compound  symmetry  functional  modulus of rigidity [GPa]  modulus of elasticity [GPa]
AgGeSiP₃  No. 9  r²SCAN  45  114
AlAu₁₅Ag₄₀  No. 1  r²SCAN  31  85
Al₃Bi₅Br₁₂  No. 167  r2SCAN+rVV10  5  15
Co₃Y₂Si  No. 166  r²SCAN  56  144
Ag2GeTe2Se  Imm2  r2SCAN+rVV10  12  33
Bi₈Ga₁₅NiP₈  No. 5  r2SCAN+rVV10  32  81
Ru₄MnSr₁₀O₂₀  No. 139  r²SCAN  79  200
Bi₂Ge₂Se₅  No. 164  r2SCAN+rVV10  26  65
Zn₄Ir₂Li  No. 139  r²SCAN  52  139
HgAu  No. 194  r²SCAN  11  33
Cu₅Ge₂  No. 63  r²SCAN  25  72
Bi₂Pd₅  No. 12  r2SCAN+rVV10  31  87
Pd₂LaBaSb₂  No. 164  r2SCAN+rVV10  29  77
HfSeI  Pmmn  r²SCAN  18  43
Ta₂ZrSe₆  No. 162  r2SCAN+D4  25  62
InBa₃O  No. 221  r²SCAN  17  43
Fe4Co5  I4/mmm  r²SCAN  121  303
Er3As2Te  P-3m1  r2SCAN+rVV10  55  135
Co₂FeTb₂  No. 71  r²SCAN  24  66
Cu₃LaSe₃  No. 162  r²SCAN  21  57
ZnBe2S3  Cmc21  r2SCAN+rVV10  55  138
Zn₄Zr₃Mg  No. 229  r²SCAN  31  84
AlPt₃Fe₂  No. 65  r²SCAN  92  241
InNi₆Sc₁₂  No. 204  r²SCAN  37  96